Simulation summary

Compound  Symmetry  Case  Theory  Remark  Net spin on all the Cr atoms [electrons]  Net spin on all the Ge atoms [electrons]  Net spin on all the Si atoms [electrons]
zinc blende Si0.5Ge0.5  F-43m  Cr-on-Si substitution, ordered alloy, q = -1, S = 3/2, approximately C_3v symmetry  hybrid DFT (HSE06)  may be spin-contaminated  3.70  -0.55  -0.15